CaSiSeO6 [P312]; PBEsol; static dielectric constant 10
K2PdH6 [Fm-3m]; SOGGA; static dielectric constant 6